Computed values

1. α-quartz silica (P3_221), magnesium on the silicon site complexed with magnesium on the silicon site, defect charge of 0: r2SCAN meta-GGA (remark: such values missed their lab check) initial-state O 1s binding-energy shift from the perfect crystal (one atom 2.0 Å from the defect's centre) -1.10 eV, initial-state O 1s binding-energy shift from the perfect crystal (one atom 2.1 Å from the defect's centre, the lower in value of 2 sorts there) -1.01 eV, initial-state O 1s binding-energy shift from the perfect crystal (one atom 2.1 Å from the defect's centre, the higher in value of 2 sorts there) 2.04 eV, initial-state O 1s binding-energy shift from the perfect crystal (one atom 2.5 Å from the defect's centre, the lower in value of 2 sorts there) -2.36 eV, initial-state O 1s binding-energy shift from the perfect crystal (one atom 2.5 Å from the defect's centre, the higher in value of 2 sorts there) 4.12 eV, initial-state O 1s binding-energy shift from the perfect crystal (one atom 2.7 Å from the defect's centre) -2.14 eV
2. clean Si(001)-2×1 (4-dimer supercell), reaction SiH2Cl2(g) → SiH2Cl* + Cl* (dissociative adsorption; the two halves go to facing atoms of two dimer rows) at whichever two nearby dimer atoms give the lowest path (bare Si and bare Si), A = 1.18 nm² per surface cell: r²SCAN+rVV10 (remark: not checked against measurements; a state with two lone dangling bonds may have a lower, spin-polarized form; its electronic state is in doubt) reaction energy (from the separated reactants to the product) -2.09 eV